Calculated properties

## hydroxylated α-cristobalite SiO2(101) (single silanols, 4.9 OH/nm²), band of the rock of CH3 bonded to N (the 3rd highest in wavenumber of 3 such; 2 modes per cell) at the reacting site after the step O-Hf(C5H5)(NMe2)2* → O-HfH(C5H5)(NMe2)* + MeN=CH2 (earlier: HfCp(NMe2)3 binds at O-H and loses NMe2 as HNMe2), A_cell = 1.6 nm²
DFT-PBEsol results
remark: such values missed their lab check in r2SCAN+rVV10; the product may have lower forms
intensity-weighted band center in the harmonic approximation: 1034 cm⁻¹

## Rh(111): Rh(CF3C(O)CC(CF3)O)(CO)2* -> Rh(CO)2* + CF3C(O)CC(CF3)O*
r²SCAN+rVV10//rev-vdW-DF2 results
remark: this method puts whole depositions too far uphill; the slab's lower magnetic state isn't used
reaction energy with each species adsorbed separately: 0.06 eV